{"compound": "CH10AlFN2O6P2", "space_group": "Cmcm", "system": "F vacancy", "method": "DFT-HSE06", "remark": "further charges may be stable", "transition level above valence band (+1/0) [eV]": 5.51, "transition level below conduction band (+1/0) [eV]": 1.83, "transition level above valence band (0/-1) [eV]": 5.91, "transition level below conduction band (0/-1) [eV]": 1.43}
{"compound": "orthorhombic ruthenium ditelluride", "system": "As_Te defect", "method": "DD-RSH-CAM", "remark": "further charges may be stable", "transition level above valence band (0/-1) [eV]": 0.01, "transition level below conduction band (0/-1) [eV]": 0.94}
{"compound": "Li4SeO5(100) surface", "space_group": "C2/c", "system": "top layer Li, then O and Li", "method": "DFT-r2SCAN", "outer atoms move out from slab middle (Li) [Å]": -0.17}
{"compound": "aluminum nitride", "system": "nearest-neighbor Si_Al–Ga_Al pair", "method": "DFT-HSE06", "binding energy (positive if they attract) (Fermi level at the valence band's top) [eV]": 0.03, "binding energy (positive if they attract) (Fermi level at mid-gap) [eV]": 0.03, "binding energy (positive if they attract) (Fermi level at the conduction band's bottom) [eV]": 0.27, "binding energy (positive if they attract) (between neutral defects) [eV]": 0.03}
{"compound": "cubic yttrium oxide", "system": "nearest-neighbor Si_Y–Al_Y pair", "method": "PBE0", "binding energy (positive if they attract) (Al_Y(+1) + Si_Y(+1) → Al_Y–Si_Y(+2)) [eV]": 0.83, "binding energy (positive if they attract) (Al_Y(0) + Si_Y(+1) → Al_Y–Si_Y(+1)) [eV]": 0.70, "binding energy (positive if they attract) (Al_Y(0) + Si_Y(-1) → Al_Y–Si_Y(-1)) [eV]": 0.46}
{"compound": "silicon diarsenide", "space_group": "C2/m", "method": "r2SCAN+rVV10", "nearest neighbours (Si–As) [Å]": 2.38}
{"compound": "LiNbO3-type magnesium metastannate", "system": "V_Mg defect", "method": "r2SCAN with HSE06 band edges", "unpaired electrons (charge -1)": 1, "unpaired electrons (charge -2)": 0.00}
{"compound": "YAg(CO3)2(22-1) surface", "space_group": "C2/c", "system": "top layer O, then O and 2 O", "method": "DFT-r2SCAN", "outer atoms move out from slab middle (O) [Å]": 0.01}